BaCu4Te2 (space group Cmmm), (110) slab by PBEsol -> E_vac − EF 3.57 eV
USi3 (space group Pm-3m), (110) slab by r²SCAN -> E_vac − EF 4.11 eV
Fe2Al2SiB6 (space group Cmmm), (021) slab by PBEsol -> E_vac − EF 4.76 eV
CoNi (space group I41/amd), (111) slab by r²SCAN -> E_vac − EF 4.55 eV
Sn3Sb4 (space group R-3m), (10-17) slab by r2SCAN+rVV10 -> E_vac − EF 4.38 eV
Li4CuGa2 (space group R-3m), (11-20) slab by r²SCAN -> E_vac − EF 3.86 eV
Be5Si3 (space group Cmcm), (061) slab by r²SCAN -> E_vac − EF 4.56 eV
Y2Au6In (space group I4/mmm), (001) slab by r²SCAN -> E_vac − EF 4.28 eV
Nb3W (space group Pmma), (312) slab by r²SCAN -> E_vac − EF 3.81 eV
Gd2CoIrB4 (space group P21/m), (101) slab by r2SCAN+rVV10 -> E_vac − EF 2.40 eV
Ti4NbC3N2 (space group C2/m), (101) surface by r²SCAN -> E_vac − EF 3.33 eV
Sr14Ge11N6 (space group Pmmn), (011) slab by r2SCAN+rVV10 -> E_vac − EF 3.01 eV
YNiZnSi2 (space group I-4m2), (112) slab, nonmagnetic calculation by PBEsol -> E_vac − EF 4.45 eV
LuTaP2 (space group P63/mmc), (11-22) slab by r²SCAN -> E_vac − EF 4.00 eV
Hf2N2Cl (space group P-3m1), (0001) surface by r²SCAN -> E_vac − EF 3.93 eV
YGe3 (space group Cmcm), (041) slab by LDA -> E_vac − EF 4.45 eV
Mn2NiBe (space group P4/nmm), (210) slab by r²SCAN -> E_vac − EF 3.90 eV
Bi2Sb (space group Imma), (051) slab by r2SCAN+rVV10 -> E_vac − EF 4.02 eV
Rh3PbSn2 (space group P-62m), (20-21) surface by r²SCAN -> E_vac − EF 4.51 eV
Cu3Ge (space group Fm-3m), (110) slab by r²SCAN -> E_vac − EF 4.78 eV; vs measured: Cu3Ge (Pmmn): work function = 4.47 eV (epitaxial film on sapphire, average value, Kelvin probe force microscopy)
Ni3Sn-type ZrNi3, (10-10) slab, nonmagnetic calculation by r²SCAN -> E_vac − EF 3.86 eV
ThSn4 (space group P4/mmm), (001) slab by r²SCAN -> E_vac − EF 4.46 eV
Mg2Re4Si5 (space group Ibam), (001) slab by r²SCAN -> E_vac − EF 4.12 eV
Hf5Te4 (space group I4/m), (120) slab by r²SCAN -> E_vac − EF 3.44 eV